Simulation summary

compound; space group; system; method; remark; result
Pd3AgCu2; P-3m1, no. 164; -; r2SCAN-L; doubtful: it includes the strain energy of another functional's geometry; formation energy -0.1 eV per atom
La2GaAl2Ge; P-6m2, no. 187; biaxial ε_∥ = +0.5%, (0001) plane; HSE; -; "density of states within about 0.2 eV of the Fermi level 0.363 states/eV per atom; energy relative to the unstrained cell 0.741 meV/atom; mean in-plane stress, positive in tension 0.933 GPa"